DFT results

scalar-relativistic r²SCAN gives a single gas-phase pair of neutral Ti and Cd atoms (lowest electronic state located, positive if the negative end points away from Cd) an electric dipole moment at an internuclear distance of 1.3 Å of -5.46 D, an electric dipole moment at an internuclear distance of 1.4 Å of -5.42 D, an electric dipole moment at an internuclear distance of 1.5 Å of -2.10 D, an electric dipole moment at an internuclear distance of 1.6 Å of -1.90 D, an electric dipole moment at an internuclear distance of 1.8 Å of -1.43 D and an electric dipole moment at an internuclear distance of 2 Å of -0.97 D.

transition-state theory on r²SCAN+rVV10 gives tetrakis(ethylmethylamido)hafnium adsorbed on bare C54 TiSi2(001) surface (supercell area 1.57 nm², p_gas = 10 Pa) (remark: not checked against measurements; includes a rearrangement of the surface; the slab has a lower form) a common logarithm of the fraction of sites occupied by the intact molecule at equilibrium at 250 °C, disregarding reactions of 0.0.

transition-state theory on r²SCAN+rVV10 gives the reaction [C5H9O2]* + HfCp(NMe2)3 → NMe2* + [C5H9O2]Hf(C5H5)(NMe2)2* (HfCp(NMe2)3 = (cyclopentadienyl)tris(dimethylamido)hafnium) at a full inhibitor layer of pivalic acid (bound by tBuCOOH → C5H9O2* + ½ H2; 3.4 per nm²), less one molecule per cell, on bare Cu(111) surface (supercell area 1.48 nm², p_gas = 10 Pa) (remark: not checked against measurements; a lower path may exist; a product has no bond to the surface, and might desorb; with estimated vibrations) a log10(net TOF / s⁻¹) at 150 °C, without competing reactions of -6.2, a log10(net TOF / s⁻¹) at 250 °C, without competing reactions of -5.5 and a log10(net TOF / s⁻¹) at 350 °C, without competing reactions of -5.3.

RPBE gives a 2-atom Cu cluster on Ru(0001), with a quarter layer of O in hcp hollows (2×2) (lowest form found, unreacted with the surface) (remark: the same calculation in r2SCAN+rVV10 missed its lab check) an energy released per atom when isolated adatoms aggregate into the cluster (positive if exothermic) of 0.06 eV, an energy cost of splitting off one atom as an isolated adatom of 0.12 eV, an excess energy per atom relative to the bulk metal of 0.67 eV and an Eb/n relative to isolated gas-phase atoms (positive = bound) of 2.37 eV.

ωB97M(2)//PBE0-D3(BJ) predicts that the gas-phase reaction RuF6 + H2 → RuHF5 + HF (remark: not checked against measurements; a species has a lower, rearranged form) has a heat of reaction at 298 K (ΔH, negative if exothermic) of -26.1 kJ/mol.

RPBE + Boltzmann transport with electron-phonon scattering predicts that BaSn in Cmcm (axes c < a < b) (remark: the same calculation in r2SCAN missed its lab check) has a ρph along the a axis at 295 K of 59.3 μΩ-cm, an electrical resistivity due to phonon scattering at 295 K, current along b of 250 μΩ-cm, a c-axis phonon-limited resistivity at 295 K of 36.4 μΩ-cm, a resistivity due to phonon scattering at T = 295 K (1/σ_avg, with σ averaged over directions) of 62.0 μΩ-cm and an EMFP at 295 K (ρλ product / phonon-limited resistivity) of 9.18 nm.

r²SCAN+rVV10//rev-vdW-DF2 gives the reaction BOC(CH3)(CHC(CH3)(O))* → acac* + B* on Ni(111) (acac: acetylacetonate) (remark: not checked against measurements) a reaction energy for separately adsorbed reactants and products of 0.79 eV.

transition-state theory on optB88-vdW//r²SCAN+rVV10 predicts that the reaction HfCp2Me2 → Hf(C5H5)2Me* + Me* (HfCp2Me2 = bis(cyclopentadienyl)dimethylhafnium) at a full inhibitor layer of acetic acid (bound by AcOH → C2H3O2* + ½ H2; 7.4 per nm²), less one molecule per cell, on bare W(110) surface (supercell area 1.48 nm², p_gas = 10 Pa) (remark: not checked against measurements; from a constrained structure, not a true saddle; the inhibitors move aside, over an unknown barrier; with estimated vibrations) has a log10 of the rate constant from the adsorbed state in s⁻¹ at 250 °C of -42.0.